Computed values

La2AuCu4Si3 in C222, In substituting for Si (4-fold site), 1 in 9 by HSE (remark: doubtful: it includes the strain energy of another functional's geometry) → ΔE_sub -0.05 eV